DFT results

formula; space group; case; theory; remark; result
F-covered (15.3 per nm²) rearranged C54-TiSi2(001), starting from the bare surface; -; reaction HF(g) → F(surface) + 1/2 H2(g), A = 1.57 nm² per surface cell; r²SCAN+rVV10; "not checked against measurements; a rebuilt layer, which a real surface needn't reach"; mean reaction energy (from zero up to this coverage) -1.60 eV
GeTe; R3m; polar rhombohedral structure, in uniaxial strain normal to (10-10), lateral lattice held; r²SCAN; -; "volume change (at 4.5% tensile strain) 4.5 %; volume change (at 6% tensile strain) 6.0 %"
a Si vacancy near the interface of HfO2 on Si(001); -; 3.0 Å into the Si from interface 2, the lower (001) face of Si against HfO2, at a site bonded to 4 Si; HISS; "one site in one model; a nearby site is lower; a lower state of another sort isn't counted; not converged with the cell's size; a broken-symmetry spin state; the same calculation in HSE06 missed its lab check"; "effective correlation energy U (charge +1) 0.25 eV; effective correlation energy U (charge 0) 0.71 eV"
uncharged aqueous species [NiI2(H2O)4]; -; spin-1 octahedral complex; ωB97M-V/SMD//B3LYP-D4 with no outer waters; -; "Wiberg bond order from Ni to I 0.27; Wiberg bond order from Ni to water 0.16"
amorphous phase of InGaZnO4 (3 K/ps quench); -; "H atom (of a hydroxyl; nearest O at 0.974 and 2.02 Å; its O has Zn at 2.10 Å (which has 4 O), In at 2.17 Å (5 O), In at 2.65 Å (6 O)) at interstitial H (charge +1; as a hydroxyl; nearest metals Ga at 2.4 Å, Zn at 2.5 Å, In at 2.6 Å, In at 3.1 Å and Zn at 3.1 Å)"; LAK on r²SCAN geometries; "such values missed their lab check, which had only other elements; a learned potential made the glass"; "quadrupole coupling C_Q of ²H 0.272 MHz; field-gradient asymmetry η 0.03"
a-InGaO (In:Ga = 3:1); -; "Ga atom (bonded to 5 O; 3.13 Å from the defect) at an O vacancy holding one H (charge -1; as H on metal; the missing O was bonded to 3 In and 1 Ga; nearest metals In at 1.9 Å, In at 2.0 Å, Ga at 2.1 Å, In at 2.7 Å and Ga at 3.7 Å)"; r²SCAN; "such values missed their lab check; a learned potential made the glass; it may ionize in a larger cell; metals trap two of the electrons, and in HSE06 such forms are almost never as stable as charge +1; the sign means little, as η is near 1"; "quadrupole coupling C_Q of ⁷¹Ga 9.3 MHz; field-gradient asymmetry η 0.93"
otherwise H-saturated Si(110) surface; -; band of the scissor of AsH2 bonded to Ge (one mode per cell) at the reacting site after the step AsH3(g) → AsH2* + H* (at two bonded surface atoms (bare Ge and bare Ge)), A_cell = 1.3 nm²; PBEsol; the product may have lower forms; harmonic wavenumber 923 cm-1
B3-type AlN with cation-site occupancies of 8.33% Sr and 8.33% Ti; -; 0 GPa, Al40Sr4Ti4N48 quasirandom supercell, single configuration; PBEsol; not checked against measurements; lattice constant a 4.480 Å